Simulation summary

We ran r²SCAN on the (100) surface of HfSe (space group I41md) (8.8 Å film) and found that its average distance from each atom to its closest neighbor is 2.657 angstrom, its extent of the slab's atomic coordinates along the surface normal is 7.472 angstrom and its shortest nearest-neighbor distance is 2.537 angstrom.
We ran r²SCAN on the (010) surface of Y6BiSe5 (space group C2/m) (6.1 Å film) and found that its average distance from each atom to its closest neighbor is 2.841 angstrom, its extent of the slab's atomic coordinates along the surface normal is 4.194 angstrom and its shortest nearest-neighbor distance is 2.727 angstrom.
When the (100) facet of VW4Si3 (space group I4/mcm) (9.6-Å-thick slab) is calculated with r²SCAN, the average distance from each atom to its closest neighbor is 2.486 angstrom, the extent of the slab's atomic coordinates along the surface normal is 8.756 angstrom and the shortest nearest-neighbor distance is 2.410 angstrom.
We ran r²SCAN on the (100) facet of LaAuZn2Ge (space group I4mm) (8.5-Å-thick slab) and found that its average distance from each atom to its closest neighbor is 2.659 angstrom, its extent of the slab's atomic coordinates along the surface normal is 6.653 angstrom and its shortest nearest-neighbor distance is 2.446 angstrom.